Task: estimate the r2SCAN result for hexagonal Hf3Nb2Ga3 in P63/mcm (remark: −3.29 eV and −4.14 eV on other faces).
Answer: E_ad of N using r²SCAN -3.45 eV